Simulation summary

Task: estimate the MS-B86bl result for tetragonal RhZr2Mg [P4mm, no. 99] (under uniaxial strain of +1% in the [110] direction).
Answer: volume 19.8 Å3/atom